{"formula": "La2Cu3Ge", "sg": "Fmmm", "case": "neutral V_Cu (site 2 of 2), 36-atom cell", "xc": "r2SCAN+SOC", "D(E) averaged from about 0.4 eV below to about 0.4 eV above EF [states/eV per atom]": 0.629}
{"formula": "NpSi3", "sg": "P4/mmm", "xc": "HISS", "D(E) averaged from about 0.4 eV below to about 0.4 eV above EF [states/eV per atom]": 0.362, "largest local spin magnetic moment μ_spin [Bohr magnetons]": 3.234}
{"formula": "IrGa4Al", "sg": "I4/mcm", "case": "Li_Ga, 1 in 16", "xc": "SOGGA", "D(E) averaged from about 0.4 eV below to about 0.4 eV above EF [states/eV per atom]": 0.364}
{"formula": "Pd3B", "sg": "Pnma", "case": "Ag substituting for Pd (14-fold site), 8.33% Ag", "xc": "HSEsol", "D(E) averaged from about 0.4 eV below to about 0.4 eV above EF [states/eV per atom]": 0.287}